| Crystal | Symmetry | System | Theory | Result |
|---|---|---|---|---|
| Ti2UO6 | C2/m, #12 | (010) facet, 7.5 Å thick | DFT (PBEsol) | maximum local spin moment 1.589 μB |
| Ta4FePt | P4/mcc | neutral Fe vacancy, 24-atom cell | r2SCAN+rVV10 | electronic density of states near the Fermi level (within about 0.4 eV) 0.923 states/eV per atom |